First-principles data

[DD-PBE0 on HSE06 geometries] beta-silicon nitride (P63/m), Ta interstitial (Ta_i), charge -2, spin 1/2, about C1 symmetry, nucleus: N with 3 Si at 1.73 to 1.74 Å, 3.4 Å from the atom with the most spin (remark: a lower, rearranged state exists): a_iso(¹⁴N) = 3.02 MHz, ¹⁴N anisotropic hyperfine constant b (A∥ = a + 2b) = 0.62 MHz, e²Qq/h (¹⁴N) = -2.40 MHz, N↑ − N↓ in the atom's Voronoi cell = 0.024 electrons
[HSE06 on r2SCAN geometries] amorphous InGaZnO_x (In/Ga/Zn molar ratio 2/1/3), O atom (bonded to 3 In; to 3 In and 1 Zn without the defect; 2.76 Å from the defect) at an O vacancy holding two H (charge 0; as two H on metals; the missing O was bonded to 1 In and 2 Zn; nearest metals Zn at 2.2 Å, In at 2.2 Å, Zn at 2.4 Å, In at 2.9 Å and Zn at 3.2 Å) (remark: such values missed their lab check; a learned potential made the glass): ¹⁷O NMR quadrupolar coupling parameter C_Q = 5.50 MHz
[PBE0-D3(BJ)//ωB97X-D3(BJ)] gas-phase dissociative ionization e⁻ + TiCpCl → TiCp + Cl⁺ + 2 e⁻ (remark: not checked against measurements; a ground state's spin is unsure): thermochemical onset at 0 K = 18.41 eV
[r2SCAN ΔSCF on r2SCAN+rVV10 geometries] (101) face of alpha-cristobalite SiO2 carrying 4.9 hydroxyls per square nanometre as single silanols, C atom (bonded to 3 H and O; one of 4 alike) of intact adsorbed Sn(OMe)4, θ = 0.61 nm⁻² (remark: its lab check passed, but had no case like this): BE(C 1s) relative to E_vac of the surface prior to adsorption (single-line experimental calibration) = 291.55 eV
[DD-PBE0 on HSE06 geometries] 3C-SiC (F-43m), O on C's site, 3C polytype, charge +1, spin 1/2, about Td symmetry, nucleus: C with 4 Si at 1.88 to 1.89 Å, 4.66 Å from the atom with the most spin, mean of 12 alike (remark: the cell is far too small for this state): isotropic ¹³C hyperfine coupling constant = 19.0 MHz, anisotropic ¹³C HFC A_aniso (A∥ = A_iso + 2A_aniso) = 0.03 MHz, N↑ − N↓ in the atom's Voronoi cell = 0.004 electrons
[r2SCAN meta-GGA] amorphous Ga-Zn oxide (Ga:Zn = 5:1), Ga atom (bonded to 5 O; 2.49 Å from the defect) at interstitial H (charge +1; as a hydroxyl; nearest metals Ga at 2.5 Å, Ga at 2.5 Å, Zn at 2.5 Å, Zn at 2.5 Å and Ga at 2.6 Å) (remark: not checked against measurements; a learned potential made the glass; includes a lasting rearrangement of the glass; without the cell's charged background, about 0.2 eV higher per unit of positive charge; with the core hole its sign may differ): initial-state Ga 1s core-level shift (CLS) from the mean Ga binding energy in the defect-free film = -0.35 eV, Ga 1s binding energy shift without final-state effects, relative to the same atom in the absence of the defect = -0.23 eV
[scalar-relativistic r2SCAN] an isolated pair of neutral Sb and Ir atoms, lowest electronic state found, spin-unrestricted: ⟨S²⟩ at 0.4 Å = 0.00, ⟨S²⟩ at 0.45 Å = 0.00, ⟨S²⟩ at 0.5 Å = 2.01, ⟨S²⟩ at 0.6 Å = 1.00, ⟨S²⟩ at 0.7 Å = 2.01, ⟨S²⟩ at 0.8 Å = 2.01
[r2SCAN+rVV10] monoclinic (P21/c) HfO2 with La on 6.25% of the cation sites and compensating vacancies on 1.56% of the O sites, clamped to the polar phase's (111) plane at +1% biaxial strain, in its own lowest orientation, one quasi-random Hf30La2O63 cell: density (ρ) = 10.323 g cm⁻³, effective polar-mode frequency = 328 cm^-1
[PBEsol on HSE06 geometries] amorphous Al2O3 on amorphous InGaZn4O7, C on O's site with added H (charge +3; 1.8 Å into the amorphous InGaZn4O7 from the interface; nearest its centre are C at 0.6 Å, H at 0.6 Å and O at 1.5 Å) in a stack (remark: atoms' shifts narrowly missed their lab check; one small model of the interface; includes a wider rearrangement of the stack; a lower structure may be missing): initial-state O 1s binding-energy shift caused by the defect (mean over 2 atoms 3.5 Å from the defect's centre, the 2nd highest in value of 3 sorts there) = 0.41 eV, initial-state O 1s BE shift due to the defect for the atom with the highest of 3 distinct values 3.5 Å from its center = 0.77 eV, defect-induced initial-state ΔE_B(Zn 2p) for one atom at a distance of 3.5 Å from the defect center = 0.87 eV, defect-induced initial-state ΔE_B(O 1s) for one atom at a distance of 4.1 Å from the defect center = 2.49 eV
[HSE06 hybrid DFT] amorphous indium gallium oxide (1:2 In:Ga) with one O replaced by N, E_F = E_C, with ½N2 and ½O2 as reference states (remark: a learned potential made the glass; not checked against measurements, and a related check on crystals missed): SD of E_form over sites (charge state +1) = 0.45 eV, SD of E_form over sites (charge state -1) = 0.42 eV
[HSE06 hybrid DFT] HfO2 (P42/nmc), Sn on Hf's site, with the pure elements as reservoirs (remark: a hybrid suits this metal reservoir poorly; not checked against measurements): midgap formation energy = 6.27 eV, q minimizing the formation energy E_f(q) at E_F = E_g/2 above the VBM = 0.00 e, formation energy (charge 0, Fermi level at VBM) = 6.27 eV, formation energy (charge -2, Fermi level at VBM) = 15.09 eV
[LAK on r2SCAN geometries] amorphous InGaZnO_x (In/Ga/Zn molar ratio 3/2/1), O atom (bonded to 2 Ga; 3.74 Å from the defect) at an O vacancy holding two H (charge +2; as one H on metal and a hydroxyl; the missing O was bonded to 2 In, 1 Ga and 1 Zn; nearest metals Ga at 1.9 Å, Zn at 2.4 Å, In at 2.7 Å, In at 3.0 Å and In at 3.7 Å) (remark: such values missed their lab check; a learned potential made the glass): ¹⁷O NMR quadrupolar coupling parameter C_Q = 5.06 MHz
[r2SCAN ΔSCF on r2SCAN+rVV10 geometries] clean anatase TiO2(101) surface, surface O atom (bonded to 2 Ti, and to Mo of the adsorbate; level with the adsorbate-free surface's top heavy atom) beside intact adsorbed MoO2Cl2, θ = 0.86 nm⁻² (remark: its lab check passed, but had no case like this; partly dissociated, with a bond stretched by over 18%): BE(O 1s) relative to E_vac of the surface prior to adsorption (single-line experimental calibration) = 536.24 eV, O 1s binding energy shift relative to the substrate peak = 0.65 eV, initial-state term of ΔE_B(O 1s) relative to the substrate line = 0.39 eV, O 1s final-state shift vs. the substrate line = 0.26 eV
[PBE0-D3(BJ)/SMD//B3LYP-D4] wet-etch step in which aqueous H2O2 breaks the Y-O bond of the Y2O3 cluster model Y(OH)F(H2O)-OY(OH)2(H2O) while keeping its own O-O bond, 3 additional explicit water molecules, 1 M etchant, pathway in which the metal first binds the incoming group (remark: this method missed its lab check; the metal has fewer neighbors than in many solids, so may react far more easily than its film; the metal may hold too few waters; ωB97M-V's barriers on metals are below measured ones; forms with a further bridge, which can be much lower, were left out): Gibbs free energy barrier at 25 °C (largest rise from the reactants or any preceding minimum) = 28.9 kJ mol⁻¹, log10 of the per-bond transition state theory rate in s⁻¹ at 25 °C in 1 M etchant = 7.7
[scalar-relativistic LDA] isolated neutral P–Cl diatomic system, collision treated classically, repulsive wall only, lowest state found, as a function of relative translational energy (remark: not checked against measurements): momentum transfer cross-section σ_mt at a collision energy of 100 eV = 3.19 Å², momentum transfer cross-section σ_mt at a collision energy of 300 eV = 1.75 Å², momentum transfer cross-section σ_mt at a collision energy of 1000 eV = 0.767 Å², momentum transfer cross-section σ_mt at a collision energy of 3000 eV = 0.324 Å²
[RPBE//rev-vdW-DF2] cyclo[CH(SiH2)CHCHCHCH]_ads → Cp_ads + SiH2_ads on IrSi(011) (Si termination, b < a < c) (remark: the saddle is mainly another motion than the bond's breaking): activation barrier relative to the adsorbed reactant = 0.62 eV
[HSE06 (relaxed in HSE06)] F on O's site in amorphous In-Ga-Zn oxide (In:Ga:Zn = 2:1:1), at an O site originally bonded to Ga at 1.87 Å, In at 2.05 Å, In at 2.14 Å (remark: a learned potential made the glass; not checked against measurements; one site in one model): reaction energy E_r for occupying the vacant O site from ½F2 (charge state going from 0 to +1, electron chemical potential at the CBM, negative if downhill) = -3.90 eV, reaction energy E_r for occupying the vacant O site from ½F2 (charge state going from +2 to +1, electron chemical potential at the CBM, negative if downhill) = -4.98 eV
[LAK on r2SCAN geometries] amorphous InGaZnO_x (In/Ga/Zn molar ratio 2/1/2), O atom (bonded to 1 In and 2 Zn; 3.07 Å from the defect) at an O vacancy holding one H (charge -1; as H on metal; the missing O was bonded to 3 In; nearest metals In at 2.1 Å, In at 2.1 Å, In at 2.2 Å, Ga at 3.3 Å and In at 3.3 Å) (remark: such values missed their lab check; a learned potential made the glass; metals trap two of the electrons, and in HSE06 such forms are almost never as stable as charge +1): ¹⁷O NMR quadrupolar coupling parameter C_Q = 3.45 MHz
[ωB97X-D3(BJ)] gaseous SnH2(PMe3)⁻, doublet, in loosely held pieces, anion of: dihydrido(trimethylphosphine)tin: smallest Sn–H separation = 1.798 Å, d(Sn–P) = 5.120 Å
[r2SCAN meta-GGA] wz-AlN with a cation-site La concentration of 16.7%, (0001) film, -3% biaxial strain, one Al40La8N48 SQS (remark: the same calculation in r2SCAN+rVV10 missed its lab check): thickness coupling coefficient kt² = 1.2 %
[RPBE//r2SCAN+rVV10] aluminum (111) surface, bare before adsorption, with 10.9 × 10¹⁴ O atoms/cm² adsorbed, reaction H2O(g) → O(surface) + H2(g), A = 0.83 nm² per surface cell (remark: r2SCAN+rVV10 missed its lab check): mean differential reaction energy over the range from zero to this coverage = -1.82 eV
[HSE06 hybrid DFT] monoclinic zirconia, Ba incorporated on the Zr sublattice (Ba_Zr) (remark: a charge may not be stable): ZPL (e⁻ capture at q = -1) = 3.79 eV, reorganization energy for electron capture by the q = -1 defect = 1.54 eV, average vibrational quantum for electron capture by a centre of charge -1 = 73 meV, lower bound to the Huang-Rhys S factor for electron capture at a centre in charge state -1 = 21.1, classical barrier for nonradiative electron capture in the -1 charge state = 0.83 eV, peak emission energy E_em for electron capture at charge -1 (if radiative) = 2.26 eV
[r2SCAN+rVV10] Si(111):H with one H bonded to each outermost Si, reaction Si-H* + HfCl4 → Si-HfCl3* + HCl (ligand exchange on a hydrogen-ended surface), lateral cell area of 1.15 nm²: ΔE_ZPE of the intrinsic activation barrier (adsorbed state → TS) = -0.06 eV, zero-point vibrational energy (ZPVE) correction to the TS energy, relative to the separated reactants = -0.05 eV, ZPE(adsorbed state before reaction) − ZPE(separated reactants) = 0.00 eV, zero-point energy correction to the reaction energy from the separated reactants to the separated products = -0.04 eV
[a mean-field microkinetic model on r2SCAN+rVV10//rev-vdW-DF2 (worse than guessing on published processes)] RuAl film grown by thermal ALD from successive RuO4, Al(CH3)3 and H2 exposures, in that order, on Al-terminated RuAl(100), doses: 10 Pa for 2 s then 100 Pa for 10 s then 100 Pa for 10 s, with 5 s purges (remark: this model missed its lab check; saturation is unsure, as dense layers rebuild the surface; no growth of RuAl, with solid Al2O3 favoured; that may be false, as this functional puts deposition too far uphill): net Al growth per cycle at 200 °C = 0.00 atoms/nm², net Ru growth per cycle at 200 °C = 0.00 atoms/nm²